Simulation summary

one indium atom incorporated in delta-phase Ni2Si at the nickel lattice site 0.7 Å below the (100) surface terminated by nickel, axis convention b < a < c, In relaxes away from the substitutional site by rev-vdW-DF2 (remark: this method missed its lab check on pure metals; reference state: a host atom moved far off its site) -> impurity segregation energy, E(this site) − E(same site type 3.8 Å deep) -2.48 eV
wurtzite cadmium(II) selenide, Ga_Cd by r2SCAN+rVV10 with HSE06 band edges (remark: this method missed its lab check) -> maximum stable charge state 1 e, lowest stable net charge 0.00 e
amorphous SiO2 with 4.1 OH per 100 Å² of surface, reaction O-[C3H9Si]* + Hf(MeCp)2Me2 → O-Hf(MeCp)2Me* + [C3H9Si]Me (Hf(MeCp)2Me2 = dimethylbis(methylcyclopentadienyl)hafnium) at a full inhibitor layer of (dimethylamino)trimethylsilane (bound by SiMe3(NMe2) + H* → SiC3H9* + C2H7N; 2.8 per nm²), less one molecule per cell,, 1.45 nm² supercell by HSE06-D3(BJ)//r2SCAN+rVV10 (remark: not checked against measurements; one patch of a glass that a learned potential made; the slab has a lower form) -> final-state energy with products adsorbed, relative to reactants at infinite separation -1.46 eV, ΔE, separated reactants → separated products -0.90 eV
single Ru adatom on monolayer h-BN by transition-state theory on HSE06//r2SCAN+rVV10 with r2SCAN+rVV10's prefactor (remark: the same calculation in r2SCAN+rVV10 missed its lab check on barriers) -> rate constant k_hop(25 °C) per path, easiest direction 2.5e+07 s⁻¹, rate constant k_hop(100 °C) per path, easiest direction 2.6e+08 s⁻¹, rate constant k_hop(250 °C) per path, easiest direction 3.9e+09 s⁻¹, rate constant k_hop(400 °C) per path, easiest direction 1.7e+10 s⁻¹
diamond cubic elemental silicon, Sb_Si–Cl_i, in the q = 0 charge state by DFT-r2SCAN (remark: such values missed their lab check; one k-point can split like atoms by about 0.3 eV; the frozen core may make Si's shifts 10 to 20% too large) -> initial-state Si 2p core-level binding-energy shift relative to the perfect crystal, averaged over 2 atoms 4.0 Å from the defect center 0.01 eV, initial-state Si 2p core-level binding-energy shift relative to the perfect crystal, averaged over 2 atoms 4.1 Å from the defect center 0.00 eV, Si 2p BE(defective) − BE(pristine), initial state only, 2-atom mean for the lower-valued of 2 kinds of site at 4.4 Å from the defect centre 0.07 eV, Si 2p BE(defective) − BE(pristine), initial state only, 2-atom mean for the higher-valued of 2 kinds of site at 4.4 Å from the defect centre 0.13 eV, initial-state Si 2p core-level shift ΔEB with respect to the perfect crystal for the atom at 4.5 Å from the defect centre 0.13 eV, initial-state Si 2p BE shift vs. pristine bulk (one atom at 4.6 Å from the defect center, lower-valued of 2 distinct environments there) 0.05 eV
reaction of adsorbed NH3 with adsorbed F to form adsorbed NH2 and adsorbed HF on the Si-terminated (10-12) facet of NbSi2 by harmonic transition-state theory on r2SCAN+rVV10//rev-vdW-DF2 (remark: the same calculation in rev-vdW-DF2 missed its lab check on barriers) -> log10 of the forward reaction rate per site in s⁻¹ at unit coverages and 200 °C 0.3, log10 of the forward reaction rate per site in s⁻¹ at unit coverages and 300 °C 2.4, log10 of the forward reaction rate per site in s⁻¹ at unit coverages and 400 °C 4.0, base-10 logarithm of the per-site reverse rate constant in s⁻¹ at 300 °C and unit coverages 7.3
gaseous La(OMe)3 by PBE0-D3(BJ) -> d_La-O (central atom-ligand bond) 2.146 Å, q_IAO of the central La 1.27 e, QTAIM atomic charge q(La) at the central atom 2.17 e
amorphous InGaZnO4 quenched at 270 K/ps, O atom (bonded to 1 In, 1 Ga and 1 Zn; to 2 In, 1 Ga and 1 Zn without the defect; 3.10 Å from the defect) at an O vacancy (charge +2; the missing O was bonded to 1 In, 1 Ga and 1 Zn; nearest metals Zn at 2.1 Å, In at 2.5 Å, Ga at 3.0 Å, Ga at 3.1 Å and Ga at 3.5 Å) by HSE06 on r2SCAN geometries (remark: such values missed their lab check; a learned potential made the glass) -> C_Q (e²qQ/h) of ¹⁷O 6.07 MHz
antiparallel bilayer of Bi2Se3 on InSe with its upper layer shifted 5/12 of the cell's long diagonal from AbbA AcBaC stacking, sites lettered from the bottom, anions in capitals, strained to a common lattice, AbbA BaCbA is at 1/3 by r2SCAN+rVV10 (remark: not checked against measurements) -> energy relative to AbbA BaCbA stacking 9.93 meV per unit cell, van der Waals gap (distance between facing atomic planes) 3.131 Å, electrostatic potential step Δφ across the slab (vacuum above minus below) 8.6 mV
tetragonal lead titanium oxide (space group P4mm), Si_Pb by DFT-HSE06 -> d_min(Si–O), q = +2 1.68 Å, Si off-site displacement, q = +2 1.48 Å, d_min(Si–O), q = +1 1.77 Å, Si off-site displacement, q = +1 0.99 Å, d_min(Si–O), q = 0 1.93 Å, Si off-site displacement, q = 0 0.67 Å
3C-SiC (space group F-43m), N on C's site next to a vacancy of C, 3C polytype, charge 0, spin 1/2, about Cs symmetry, nucleus: C with 4 Si at 1.87 to 1.89 Å, 1.87 Å from the atom with the most spin, mean of 2 alike by r2SCAN on HSE06 geometries (remark: in a test radical the isotropic part was over 25% off the all-electron value) -> carbon-13 contact hyperfine coupling 14.9 MHz, anisotropic ¹³C HFC A_aniso (A∥ = A_iso + 2A_aniso) 2.27 MHz
gaseous TiF4(PMe3), name: tetrafluoro(trimethylphosphine)titanium by ωB97M-V//ωB97X-D3(BJ) -> P(3p) character of the hole left by vertical ionisation 51 %, F(2p) character of the hole left by vertical ionisation 12 %, C(2p) character of the hole left by vertical ionisation 10 %, H(1s) character of the hole left by vertical ionisation 9 %, P(3s) character of the hole left by vertical ionisation 7 %, Ti(3d) character of the hole left by vertical ionisation 6 %